Within HSE06+D3, wurtzite magnesium sulfide is found to have a magnetic moment of 0.00 μB/atom.